Crystal  Space group  Case  Functional  Remark  Result
Cs4Pb2Cl4IBr3  Amm2  -  DFT-HSE06  -  computed band gap 3.34 eV
Cd5STe4  Cm, no. 8  V(Cd) (q = 0) (site 3 of 5), 30-atom cell, from the pure elements  SevenNet-l3i5 (machine-learned potential)  -  defect formation energy 1.46 eV
Cd6ZnHg3Se2Te8  Pm, no. 6  -  AK13  -  hole effective mass (harmonic mean over directions) 0.271 m₀
Ca3N  P63/mcm, no. 193  O(N), 1 in 6  SG4  -  DOS near E_F (about ±0.4 eV) 0.593 states/eV per atom
SrMg3Hf2Zr2Sb8  C2/m, no. 12  -  PET-OMat-S (machine-learned potential)  -  shear sound speed (polycrystalline) 1.896 km/s; Debye temperature from elastic constants 210.5 K
Cu2ZnGeTe3Se  Cm, no. 8  -  PET-MAD-S 1.6 (machine-learned potential)  -  B_0 54 GPa
CuPN2  I-42d  Ge substituting for N, 1 in 16  optB88-vdW  doubtful: it includes the strain energy of another functional's geometry  energy of substitution 4.46 eV
Cu2ZnSnS4  I-4, no. 82  Fe(Zn), 1 in 4  DFT-PBEsol  -  computed E_LUMO − E_HOMO 0.000 eV